DFT results

formula & symmetry & theory & remark & ΔE$_{mix}$ vs. R-3m HoCsSe$_2$ and R-3m YCsSe$_2$ [meV/atom] \\
\hline
monoclinic yttrium holmium cesium selenide YHo$_2$Cs$_3$Se$_6$ & C2/m & HSE06 & not the ground state; doubtful: it includes the strain energy of another functional's geometry & 8.578 \\